Formula  Case  Theory  Remark  Arrhenius activation energy of molecular desorption at 250 °C [eV]  log10(k_des/s⁻¹) for molecular desorption at 150 °C  log10(k_des/s⁻¹) for molecular desorption at 250 °C  log10(k_des/s⁻¹) for molecular desorption at 350 °C  log10(k_des/s⁻¹) for molecular desorption at 450 °C
amorphous HfO2 with 6.7 OH per 100 Å² of surface  GeCl4 adsorbed, lateral cell area: 1.19 nm²  transition-state theory on rev-vdW-DF2//r²SCAN+rVV10  not checked against measurements; one patch of a glass that a learned potential made  0.88  7.4  9.4  10.7  11.7